Calculated properties

Calculations on the (10-11) surface plane of LaAl2 (space group P6/mmm, hexagonal) with r2SCAN yield a work function Φ of 3.7 eV.
Calculations on the (010) surface plane of Ti2TaO2N (space group Amm2, orthorhombic) with r2SCAN yield a work function Φ of 3.9 eV.
With r2SCAN, we obtain for the (20-21) surface plane of ZrOsP (space group P-62m, hexagonal) a work function Φ of 4.0 eV.
Calculations on the (101) surface plane of AlCr2O6 (space group P4_2/mnm, tetragonal) with r2SCAN yield a work function Φ of 6.5 eV.